Simulation summary

compound  symmetry  case  method  remark  result
barium niobium tin oxide Ba2NbSnO6  Fm-3m, no. 225  -  HSE  -  calculated bandgap energy 0.00 eV
Cd4SnSe5  I4/mmm  (001) surface, 14.2 Å film  HSE  doubtful: this k-mesh is coarse for a metal  electron work function 4.40 eV
δ1-molybdenum mononitride  -  -  optB88-vdW  -  density of states N(E) averaged over approximately E_F ± 0.4 eV 0.586 states/eV per atom
La2FeAlO6  I4/m  (100) surface, 10.8 Å film  r²SCAN  not the ground state  surface energy 1.20 J m-2
Zr-Cu-In-Ga compound Zr10Cu4InGa  Cmmm, no. 65  -  vdW-DF2  doubtful: it includes the strain energy of another functional's geometry  ΔE_f -0.13 eV per atom
Mo-Pd compound Mo3Pd13  Amm2, no. 38  Pt-for-Pd substitution (Pt_Pd) (site 1 of 7), 1 in every 26 substituted  r²SCAN  -  density of states N(E) averaged over approximately E_F ± 0.4 eV 0.851 states/eV per atom
Pt-Ag compound Pt3Ag2  P-3m1, no. 164  Fe-for-Pt substitution (Fe_Pt) (next to 3 Ag and 9 Pt), 1 in every 21 substituted  r²SCAN  -  density of states N(E) averaged over approximately E_F ± 0.4 eV 0.651 states/eV per atom; spin polarization around the Fermi energy -7.04 %; M_tot per cell 5.089 μ_B; maximum local spin moment 3.630 μ_B
CuSnBi  F-43m  -  GGA-PBEsol  -  a 6.578 Å; density 9.129 g/cm3; average nearest-neighbor distance 2.848 Å; average distance between Sn and its 4 nearest neighbours 2.848 Å
Ta4CrRh  P2/m  -  HSE  -  density of states N(E) averaged over approximately E_F ± 0.4 eV 0.410 states/eV per atom
(100) Sc5 Se4 Si1 surface  I4/m, no. 87  17.1 Å thick film  r²SCAN  -  electron work function 2.99 eV
yttrium niobium nitride YNbN2  P6_3/mmc, no. 194  -  PET-OMat-S (machine-learned potential)  -  volume 12.3 A^3/atom
MgScCu2  -  (10-10) film, about 11 Å thick (on the ordered crystal's own axes)  r²SCAN  -  density of states N(E) averaged over approximately E_F ± 0.2 eV 0.680 states/eV per atom
silver indium titanium sulfide AgInTiS3  Cmcm, no. 63  (010) surface plane, 22.7 Å thick film  GGA-PBEsol  doubtful: the k-mesh, or the interpolation on it, may be too coarse  surface energy 0.49 J m-2
(11-20) Al4 As3 Ga1 N2 surface  R3m, no. 160  3.7 Å thick film  r²SCAN  doubtful: the cells may differ in a second way, such as a distortion that only some of them made, so their differences needn't come from the stated change  surface energy 0.17 J m-2
Ti-Ta compound Ti5Ta  P-62m, no. 189  Mo-for-Ta substitution (Mo_Ta), 1 in every 6 substituted  r²SCAN  -  density of states N(E) averaged over approximately E_F ± 0.4 eV 1.322 states/eV per atom
S2 Se2 V1 W1  P3m1, no. 156  neutral vacancy on the Se sublattice (v_Se) (site 2 of 4), relative to the pure elements, supercell of 36 atoms  r2SCAN+D3(BJ)  -  defect formation enthalpy ΔH_f 2.98 eV
strontium scandium silver telluride SrScAgTe3  P2_1/m, no. 11  -  GGA-PBEsol  -  volume 28.3 A^3/atom
(100) Pb2 S1 Se2 Sn1 surface  Imm2, no. 44  8.5 Å thick film  HSE  -  calculated bandgap energy 1.44 eV
(100) dimagnesium silicide surface  P4/nmm, no. 129  6.2 Å thick film  mBEEF  doubtful: it includes the strain energy of another functional's geometry  surface energy 0.89 J m-2
half-Heusler NaCdAs  -  -  GGA-PBEsol  -  Hill shear modulus 25.57 GPa; E_Hill 64.34 GPa; elastic stiffness coefficient c11 80.70 GPa; elastic stiffness coefficient c12 26.13 GPa; elastic stiffness coefficient c44 24.49 GPa; Poisson's ratio (Voigt–Reuss–Hill average) 0.258
yttrium platinum borocarbide  I4/mmm, no. 139  neutral vacancy on the C sublattice (V_C), supercell of 30 atoms  HSE  -  density of states N(E) averaged over approximately E_F ± 0.4 eV 0.252 states/eV per atom
W-Pt-Ag compound WPt6Ag  P4/mmm, no. 123  neutral vacancy on the Pt sublattice (V_Pt) (next to 8 Pt and 4 W), relative to the pure elements, supercell of 32 atoms  PET-MAD-S 1.6 (machine-learned potential)  -  defect formation enthalpy ΔH_f 1.39 eV
Mg4TeS3  Amm2  -  GGA-PBEsol  doubtful: the cell and its end members may not have kept one structure  energy of mixing ΔE_mix (reference states: MgTe and MgS, both in space group P42/mnm) 33.95 meV per atom
titanium tantalum germanide TiTaGe  I4/mmm, no. 139  (001) surface plane, 21.2 Å thick film  r2SCAN+SOC  -  density of states N(E) averaged over approximately E_F ± 0.2 eV 0.602 states/eV per atom